DFT results

According to DFT-PBE, ZrTiSi4 (Amm2) (+1% biaxial strain in the (001) plane) has a N(E) within ~0.2 eV of EF of 0.249 states/eV per atom, a strain energy of 2.731 meV/atom and an average in-plane stress (tensile positive) of 2.885 GPa.